Simulation summary

1. Al3 Os4 Re1 (Im-3m): r2SCAN meta-GGA magnetic moment per atom 0.00 μB/atom
2. As1 K1 Sr1 (P4/nmm), start: HSE06: derived from G₀W₀@HSE06 E_g(G0W0) − E_g(HSE06) 0.61 eV
3. Cs1 O1 Rb1 (C2/m), gap: HSE06, wavelength: 589, thickness: 500: an independent-particle absorption spectrum with spin-orbit coupling (r2SCAN, with HSE06's shift) calculated energy of the absorption threshold above the fundamental gap, including spin–orbit interaction 0.55 eV, index of refraction at λ = 589 nm with spin–orbit interaction 2.07, birefringence at 589 nm with SOC 0.101
4. Be2TcN3 (P63/mmc): PBEsol, quasi-harmonic to first order CTE ∥ c at 300 K (PBEsol) 3.6 ×10⁻⁶ K⁻¹
5. La1 Li1 O6 Tc2 (Pmc21): r2SCAN meta-GGA maximum magnetic moment on an individual atom 1.42 μ_B, μ_0M_s 0.00 T, lowest energy among non-FM spin configurations, referenced to FM -234.8 meV per magnetic atom
6. Pt1 Si1 Y1 (P63/mmc): GGA-PBE mass density 8.58 g/cm^3, ΔE vs. competing phases 53 meV per atom, E_coh 5.92 eV per atom, N(E_F) 0.85 per eV per atom
7. Ca4 Fe1 O5 (R-3m): r2SCAN+U mass density 3.80 g/cm^3, ΔE vs. competing phases 27 meV per atom
8. Br5 Hg3 Pb1 (I4/mmm): HSE06 hybrid DFT calculated energy gap 2.88 eV
9. Al2 O13 Ta4 (C2/m): GGA-PBE average volume per atom 12.9 A^3/atom
10. Cl1 Sb1 Te1 (P63mc): r2SCAN+rVV10 calculated isolated monolayer bandgap 1.86 eV
11. double perovskite Sr2MgOsO6: r2SCAN meta-GGA mass density 6.60 g/cm^3, ΔE vs. competing phases -50 meV per atom, E_coh 5.52 eV per atom, N(E_F) 0.34 per eV per atom
12. Co2 Ni2 O5 (Cm): r2SCAN+U formation energy -1.14 eV per atom
13. stillwellite-type SrBPO5: G₀W₀@r2SCAN G0W0-corrected r2SCAN minimum direct band gap 8.97 eV, energy difference between the lowest direct and fundamental quasiparticle gaps (G₀W₀, r²SCAN starting point) 0.00 eV
14. CaFe2Cl6 (C2/m): r2SCAN+U+rVV10 (remark: the magnetic order is undecided) maximum magnetic moment on an individual atom 3.62 μ_B, μ_0M_s 0.00 T, lowest energy among non-FM spin configurations, referenced to FM 0.0 meV per magnetic atom
15. Gd2 O6 W1 (P212121): r2SCAN+U mass density 7.88 g/cm^3, ΔE vs. competing phases 17 meV per atom
16. LiReF5 (P-1): r2SCAN meta-GGA average volume per atom 11.8 A^3/atom
17. Be1 F1 H1 (P21/c), start: r²SCAN: GW (G₀W₀@r2SCAN) calculated energy gap 9.57 eV
18. Ag5 Rb1 Se3 (P4/nbm): r2SCAN+rVV10 magnetic moment per atom 0.00 μB/atom
19. B2 Ru5 Ta3 (P4/mbm): r2SCAN meta-GGA calculated energy gap 0.00 eV
20. Cl4 Mo1 N10 Tc1 (Cm): r2SCAN+rVV10 calculated energy gap 0.00 eV
21. wolframite-type GaTaO4: r2SCAN meta-GGA magnetic moment per atom 0.00 μB/atom
22. Bi1 O6 Sr2 V1 (Cmc21): r2SCAN meta-GGA mass density 5.33 g/cm^3, E_coh 5.44 eV per atom
23. Ca1 Ni1 Sc3 Si5 (Pmmn): r2SCAN meta-GGA mass density 3.54 g/cm^3, ΔE vs. competing phases 23 meV per atom, E_coh 4.97 eV per atom, N(E_F) 0.47 per eV per atom
24. spinel Na2WO4: r2SCANh formation energy -2.32 eV per atom; vs lab value: formation enthalpy -1546.8 kJ/mol, or -2.2903 eV/atom (cubic, 298 K)
25. O4 Rb1 Sc1 Ti1 (I-4): HSE06 hybrid DFT calculated E_g (direct) 5.80 eV
26. L12 MnPd3: r2SCAN meta-GGA (remark: the magnetic order is undecided) maximum magnetic moment on an individual atom 4.18 μ_B, μ_0M_s 0.00 T, absolute spin polarisation at the Fermi level 0.0 %, lowest energy among non-FM spin configurations, referenced to FM -4 meV per magnetic atom; vs lab value: MnPd3 (tetragonal, I4/mmm): ordered moment 4.1 μB (for Mn, 77 K)
27. B4 Ir3 Mo2 (Cmmm), non-spin-polarized: r2SCAN meta-GGA bulk modulus B_0 317 GPa
28. Ca2 N2 Nb1 (R3m): r2SCAN+rVV10 formation energy -1.12 eV per atom
29. Ba2 O8 Ti3 Y1 (P4/mmm): r2SCAN meta-GGA calculated energy gap 0.00 eV
30. In1 Pt2 Y1 (P63/mmc): GGA-PBE G-modulus 36.1 GPa, modulus of elasticity 99 GPa
31. Heusler ScNi2Sn, (110) slab, non-spin-polarized: r2SCAN meta-GGA surface energy σ 1.37 J m⁻²
32. Au3In (R-3m): r2SCAN meta-GGA magnetic moment per atom 0.00 μB/atom